Calculated properties

Crystal	System	Method	Remark	Result
α-cristobalite SiO$_{2}$(101) with a single-silanol density of 4.9 nm⁻²	band of the C-C stretch of CH bonded to two C and Ru (the lower in wavenumber of 2 such; one mode per cell) at the reacting site before the step O-Ru(C5H5)* + HCOOH → O-Ru(O2CH)* + CpH (earlier: RuCp2 binds at O-H and loses Cp as CpH), cell covering 1.6 square nanometres	rev-vdW-DF2	-	avg. bond length (stretching bonds) 1.441 Å
diffusion of subsurface S toward the Ni/Si-terminated NiSi(111) surface	lattice parameters b < a < c, 1.3 S atoms per nm², most stable site 2.15–4.3 Å deep → most stable site 0–2.15 Å deep	BEEF-vdW on rescaled rev-vdW-DF2 geometries	not checked against measurements; a host atom moved far off its site; metastable, as a structure with a displaced host atom lies over 1 eV lower; the saddle leads to a state with a displaced host atom; not the effective barrier, as the route passes a lower minimum that would trap the atom	transition-state energy relative to the initial state, excluding zero-point energy -0.02 eV
protonolysis reaction ZrCl$_{4}$(g) + CH$_{3}$CH$_{2}$OH(g) → Zr(CH$_{3}$CH$_{2}$O)Cl$_{3}$(g) + HCl(g)	-	transition-state theory with Eckart tunneling on CCSD(T)//ωB97X-D3(BJ)	the same calculation in ωB97M-V missed its lab check on rates; its basis overbinds saddles with such heavy atoms, so the barrier is probably too low	base-10 logarithm of the limiting high-pressure rate constant k$_{∞}$ in cm³ molecule⁻¹ s⁻¹ at 100 °C -13.6; base-10 logarithm of the limiting high-pressure rate constant k$_{∞}$ in cm³ molecule⁻¹ s⁻¹ at 200 °C -13.7; base-10 logarithm of the limiting high-pressure rate constant k$_{∞}$ in cm³ molecule⁻¹ s⁻¹ at 300 °C -13.7; base-10 logarithm of the limiting high-pressure rate constant k$_{∞}$ in cm³ molecule⁻¹ s⁻¹ at 400 °C -13.7
clean GaN(10-10)	C atom (bonded to 3 F and C; one of 2 alike) of intact adsorbed hexafluoroacetylacetone (enol), coverage 1.01 × 10¹⁴ cm⁻²	HSE06 ΔSCF on r2SCAN+rVV10 geometries	its lab check passed, but had no case like this; at best metastable, as a reacted form is lower; less sure, as electrons probably drifted into a level that the hole pulls down	C 1s core ionization energy (relative to the vacuum level of the surface with no adsorbate, calibrated using one experimental peak) 297.20 eV